Crystal & Symmetry & System & Functional & Remark & Result \\
\hline
scheelite-type NaO$_4$I & - & - & HSEsol & - & calculated E$_g$ 3.84 eV \\
α-VSO$_5$ & P4/n & neutral missing oxygen atom (1-fold site), 28-atom cell & PBEsol & doubtful: two programs disagree under PBEsol & largest on-site spin moment 1.251 μB \\